Calculated properties

## wurtzite AlN (space group P63mc), Ti on Al's site next to Zn on Al's site, in its lowest form at each charge
HSE results
remark: not checked against measurements
hydrostatic strain-induced shift in formation energy for charge state q = 0 at ΔV/V = -1.5%: 127 meV
hydrostatic strain-induced shift in formation energy for charge state q = 0 at ΔV/V = +1.5%: -124 meV
formation enthalpy change of the defect in charge state 0 with -2% equibiaxial strain in the (001) plane: 297 meV
formation enthalpy change of the defect in charge state 0 with +2% equibiaxial strain in the (001) plane: -318 meV
change in defect formation energy at -1% strain under uniaxial stress along [100] for charge state 0, most favorable orientation: 52 meV
change in defect formation energy at +1% strain under uniaxial stress along [100] for charge state 0, most favorable orientation: -57 meV

## diamond-cubic Ge (space group Fd-3m, No. 227), N_{Ge}–Si_{Ge} center, ground-state structure at each charge state q
HSE results
shift of the defect formation energy on -1.5% hydrostatic volume change, q = -1, Fermi level pinned at the valence band maximum: -175 meV
shift of the defect formation energy on +1.5% hydrostatic volume change, q = -1, Fermi level pinned at the valence band maximum: 162 meV
strain-induced change in formation energy of the defect in charge state -1 with the Fermi level at the valence band maximum, most favourable orientation, (001) biaxial strain of -2%: -476 meV
strain-induced change in formation energy of the defect in charge state -1 with the Fermi level at the valence band maximum, most favourable orientation, (001) biaxial strain of +2%: 32 meV
E_form(ε = -1%) − E_form(ε = 0), uniaxial σ ∥ [110], q = -1, E_F = E_V, lowest-energy orientation: -215 meV
E_form(ε = +1%) − E_form(ε = 0), uniaxial σ ∥ [110], q = -1, E_F = E_V, lowest-energy orientation: -59 meV

## cubic InP (space group F-43m, No. 216), Ni_{In}, ground-state structure at each charge state q
HSE results
shift of the defect formation energy on -1.5% hydrostatic volume change, q = -1, Fermi level pinned at the valence band maximum: -105 meV
shift of the defect formation energy on +1.5% hydrostatic volume change, q = -1, Fermi level pinned at the valence band maximum: 97 meV
strain-induced change in formation energy of the defect in charge state -1 with the Fermi level at the valence band maximum, most favourable orientation, (001) biaxial strain of -2%: -230 meV
strain-induced change in formation energy of the defect in charge state -1 with the Fermi level at the valence band maximum, most favourable orientation, (001) biaxial strain of +2%: -43 meV
E_form(ε = -1%) − E_form(ε = 0), uniaxial σ ∥ [110], q = -1, E_F = E_V, lowest-energy orientation: -95 meV
E_form(ε = +1%) − E_form(ε = 0), uniaxial σ ∥ [110], q = -1, E_F = E_V, lowest-energy orientation: -27 meV

## cubic Sc2O3, N_{O}–N_{O} center, ground-state structure at each charge state q
HSE results
remark: the supercell may bias an open shell's anisotropy; not checked against measurements
shift of the defect formation energy on -1.5% hydrostatic volume change, q = +3, Fermi level pinned at the valence band maximum: 201 meV
shift of the defect formation energy on +1.5% hydrostatic volume change, q = +3, Fermi level pinned at the valence band maximum: -206 meV
strain-induced change in formation energy of the defect in charge state +3 with the Fermi level at the valence band maximum, most favourable orientation, (001) biaxial strain of -2%: 303 meV
E_form(ε = -1%) − E_form(ε = 0), uniaxial σ ∥ [110], q = +3, E_F = E_V, lowest-energy orientation: 27 meV
E_form(ε = +1%) − E_form(ε = 0), uniaxial σ ∥ [110], q = +3, E_F = E_V, lowest-energy orientation: -34 meV

## zinc blende GaAs, Hg_{Ga}, ground-state structure at each charge state q
HSE results
shift of the defect formation energy on -1.5% hydrostatic volume change, q = -1, Fermi level pinned at the valence band maximum: 66 meV
shift of the defect formation energy on +1.5% hydrostatic volume change, q = -1, Fermi level pinned at the valence band maximum: -65 meV
E_form(ε_biax = -2%) − E_form(ε_biax = 0), (001) plane, q = -1, E_F = E_V: 14 meV
E_form(ε_biax = +2%) − E_form(ε_biax = 0), (001) plane, q = -1, E_F = E_V: -242 meV
strain-induced shift in formation energy for charge state q = -1 with E_F at the valence band maximum, uniaxial stress along [110], ε = -1%: -36 meV
strain-induced shift in formation energy for charge state q = -1 with E_F at the valence band maximum, uniaxial stress along [110], ε = +1%: -59 meV

## 4H-SiC (space group P63mc), C on Si's site next to a vacancy of Si, in its lowest form at each charge
HSE results
remark: the spin is unsure; not checked against measurements
hydrostatic strain-induced shift in formation energy for charge state q = 0 at ΔV/V = -1.5%: -156 meV
hydrostatic strain-induced shift in formation energy for charge state q = 0 at ΔV/V = +1.5%: 136 meV
formation enthalpy change of the defect in charge state 0 with -2% equibiaxial strain in the (001) plane: -475 meV
formation enthalpy change of the defect in charge state 0 with +2% equibiaxial strain in the (001) plane: 264 meV
change in defect formation energy at -1% strain under uniaxial stress along [100] for charge state 0, most favorable orientation: -93 meV
change in defect formation energy at +1% strain under uniaxial stress along [100] for charge state 0, most favorable orientation: 45 meV

## CuAu-type In0.5Ga0.5As, Te_{As}–Zn_{Ga} center, atomically ordered alloy, global-minimum geometry for each charge state q
HSE results
remark: not checked against measurements
hydrostatic strain-induced shift in formation energy for charge state q = 0 at ΔV/V = -1.5%: 75 meV
hydrostatic strain-induced shift in formation energy for charge state q = 0 at ΔV/V = +1.5%: -73 meV
formation enthalpy change of the defect in charge state 0 with -2% equibiaxial strain in the (001) plane: 115 meV
formation enthalpy change of the defect in charge state 0 with +2% equibiaxial strain in the (001) plane: -120 meV
E_form(ε = -1%) − E_form(ε = 0), uniaxial σ ∥ [100] in tetragonal indexing, q = 0, lowest-energy orientation: 23 meV
E_form(ε = +1%) − E_form(ε = 0), uniaxial σ ∥ [100] in tetragonal indexing, q = 0, lowest-energy orientation: -35 meV

## monoclinic HfO2 (space group P21/c, No. 14), F_{O}–Nb_{Hf} center, ground-state structure at each charge state q
HSE results
remark: the supercell may bias an open shell's anisotropy; not checked against measurements
hydrostatic strain-induced shift in formation energy for charge state q = 0 at ΔV/V = -1.5%: 41 meV
hydrostatic strain-induced shift in formation energy for charge state q = 0 at ΔV/V = +1.5%: -33 meV
formation enthalpy change of the defect in charge state 0 with -2% equibiaxial strain in the (001) plane: -5 meV
formation enthalpy change of the defect in charge state 0 with +2% equibiaxial strain in the (001) plane: -44 meV
formation energy relative to the unstrained crystal at -1% strain under [100] uniaxial stress, defect charge 0: 22 meV
formation energy relative to the unstrained crystal at +1% strain under [100] uniaxial stress, defect charge 0: -23 meV

## cubic Y2O3 (space group Ia-3), Al on Y's site next to Hf on Y's site, in its lowest form at each charge
HSE results
remark: the supercell may bias an open shell's anisotropy; unreliable, as a carrier is only weakly bound; not checked against measurements
hydrostatic strain-induced shift in formation energy for charge state q = 0 at ΔV/V = -1.5%: -194 meV
hydrostatic strain-induced shift in formation energy for charge state q = 0 at ΔV/V = +1.5%: 178 meV
change in defect formation energy at -2% biaxial strain in the (001) plane, most favorable orientation, charge state 0: -296 meV
change in defect formation energy at +2% biaxial strain in the (001) plane, most favorable orientation, charge state 0: 222 meV
change in defect formation energy at -1% strain under uniaxial stress along [110] for charge state 0, most favorable orientation: -113 meV
change in defect formation energy at +1% strain under uniaxial stress along [110] for charge state 0, most favorable orientation: -22 meV

## rutile GeO2, substitutional vanadium on the germanium site, ground-state structure at each charge state q
HSE results
remark: the supercell may bias an open shell's anisotropy; not checked against measurements
shift of the defect formation energy on -1.5% hydrostatic volume change, q = -1, Fermi level pinned at the valence band maximum: 102 meV
shift of the defect formation energy on +1.5% hydrostatic volume change, q = -1, Fermi level pinned at the valence band maximum: -97 meV
E_form(ε_biax = -2%) − E_form(ε_biax = 0), (001) plane, q = -1, E_F = E_V: 146 meV
E_form(ε_biax = +2%) − E_form(ε_biax = 0), (001) plane, q = -1, E_F = E_V: -82 meV
strain-induced shift in formation energy for charge state q = -1 with E_F at the valence band maximum, uniaxial stress along [100], ε = -1%: 22 meV
strain-induced shift in formation energy for charge state q = -1 with E_F at the valence band maximum, uniaxial stress along [100], ε = +1%: -10 meV

## diamond cubic Si (space group Fd-3m, No. 227), Se_{Si}–Te_{Si} center, ground-state structure at each charge state q
HSE results
shift of the defect formation energy on -1.5% hydrostatic volume change, q = +1, Fermi level pinned at the valence band maximum: 158 meV
shift of the defect formation energy on +1.5% hydrostatic volume change, q = +1, Fermi level pinned at the valence band maximum: -157 meV
strain-induced change in formation energy of the defect in charge state +1 with the Fermi level at the valence band maximum, most favourable orientation, (001) biaxial strain of -2%: 285 meV
strain-induced change in formation energy of the defect in charge state +1 with the Fermi level at the valence band maximum, most favourable orientation, (001) biaxial strain of +2%: -172 meV
E_form(ε = -1%) − E_form(ε = 0), uniaxial σ ∥ [110], q = +1, E_F = E_V, lowest-energy orientation: 98 meV
E_form(ε = +1%) − E_form(ε = 0), uniaxial σ ∥ [110], q = +1, E_F = E_V, lowest-energy orientation: -54 meV

## 3C-GaP, Cd_{Ga}–V_{P} center, ground-state structure at each charge state q
HSE results
remark: not checked against measurements
hydrostatic strain-induced shift in formation energy for charge state q = 0 at ΔV/V = -1.5%: -83 meV
hydrostatic strain-induced shift in formation energy for charge state q = 0 at ΔV/V = +1.5%: 63 meV
change in defect formation energy at -2% biaxial strain in the (001) plane, most favorable orientation, charge state 0: -165 meV
change in defect formation energy at +2% biaxial strain in the (001) plane, most favorable orientation, charge state 0: 59 meV
change in defect formation energy at -1% strain under uniaxial stress along [110] for charge state 0, most favorable orientation: -59 meV
change in defect formation energy at +1% strain under uniaxial stress along [110] for charge state 0, most favorable orientation: -7 meV

## ordered Hf0.5Zr0.5O2 (space group Pc, No. 7), Mg_{Hf}–V_{O} center, atomically ordered alloy, global-minimum geometry for each charge state q
HSE results
remark: not checked against measurements
hydrostatic strain-induced shift in formation energy for charge state q = 0 at ΔV/V = -1.5%: -1 meV
hydrostatic strain-induced shift in formation energy for charge state q = 0 at ΔV/V = +1.5%: -15 meV
formation enthalpy change of the defect in charge state 0 with -2% equibiaxial strain in the (001) plane: -185 meV
formation enthalpy change of the defect in charge state 0 with +2% equibiaxial strain in the (001) plane: 34 meV
formation energy relative to the unstrained crystal at -1% strain under [100] uniaxial stress, defect charge 0: -40 meV
formation energy relative to the unstrained crystal at +1% strain under [100] uniaxial stress, defect charge 0: 25 meV

## zinc blende GaSb, V_{Sb}–H_{i} center, ground-state structure at each charge state q
HSE results
remark: not checked against measurements
hydrostatic strain-induced shift in formation energy for charge state q = 0 at ΔV/V = -1.5%: -88 meV
hydrostatic strain-induced shift in formation energy for charge state q = 0 at ΔV/V = +1.5%: 72 meV
change in defect formation energy at -2% biaxial strain in the (001) plane, most favorable orientation, charge state 0: -385 meV
change in defect formation energy at +2% biaxial strain in the (001) plane, most favorable orientation, charge state 0: -4 meV
change in defect formation energy at -1% strain under uniaxial stress along [110] for charge state 0, most favorable orientation: -149 meV
change in defect formation energy at +1% strain under uniaxial stress along [110] for charge state 0, most favorable orientation: -11 meV

## wurtzite ZnO (space group P63mc), Ag on Zn's site next to Na on Zn's site, in its lowest form at each charge
HSE results
remark: not checked against measurements
hydrostatic strain-induced shift in formation energy for charge state q = 0 at ΔV/V = -1.5%: 165 meV
hydrostatic strain-induced shift in formation energy for charge state q = 0 at ΔV/V = +1.5%: -165 meV
formation enthalpy change of the defect in charge state 0 with -2% equibiaxial strain in the (001) plane: 202 meV
formation enthalpy change of the defect in charge state 0 with +2% equibiaxial strain in the (001) plane: -334 meV
change in defect formation energy at -1% strain under uniaxial stress along [100] for charge state 0, most favorable orientation: 19 meV
change in defect formation energy at +1% strain under uniaxial stress along [100] for charge state 0, most favorable orientation: -69 meV

## monoclinic ZrO2 (space group P21/c), Ca on Zr's site next to N on O's site, in its lowest form at each charge
HSE results
remark: not checked against measurements
shift of the defect formation energy on -1.5% hydrostatic volume change, q = +3, Fermi level pinned at the valence band maximum: 310 meV
shift of the defect formation energy on +1.5% hydrostatic volume change, q = +3, Fermi level pinned at the valence band maximum: -337 meV
E_form(ε_biax = -2%) − E_form(ε_biax = 0), (001) plane, q = +3, E_F = E_V: 62 meV
E_form(ε_biax = +2%) − E_form(ε_biax = 0), (001) plane, q = +3, E_F = E_V: -413 meV
strain-induced shift in formation energy for charge state q = +3 with E_F at the valence band maximum, uniaxial stress along [100], ε = -1%: 81 meV
strain-induced shift in formation energy for charge state q = +3 with E_F at the valence band maximum, uniaxial stress along [100], ε = +1%: -92 meV